Calculated properties

HSE06 on r2SCAN geometries gives a Zn atom (bonded to 4 O; 3.13 Å from the defect) at an O vacancy (charge +2; the missing O was bonded to 2 In and 1 Ga; nearest metals Ga at 1.7 Å, In at 2.5 Å, In at 2.7 Å, Zn at 3.1 Å and In at 3.4 Å) in a-InGaZnO4 at a low density of 4.75 g/cm³ (remark: such values missed their lab check; a learned potential made the glass) a quadrupole coupling C_Q of ⁶⁷Zn of 22.6 MHz.